Q: What does ωB97M-V/SMD//B3LYP-D4 with no outer waters give for [MoO(C6H4O2)(OH)(H2O)](aq) (distorted trigonal bipyramidal, doublet, ligand bound by 2 phenolic O; ligand, in any protonation state: catecholate)?
A: The lowest Wiberg bond order from Mo to the ligand's phenolic O is 0.64, the highest Wiberg bond order from Mo to the ligand's phenolic O is 0.68, the Mo–O(oxo) Wiberg bond order is 1.83, the Wiberg bond index (WBI) between Mo and the hydroxo ligand is 0.75 and the Mo–OH2 Wiberg bond index is 0.34.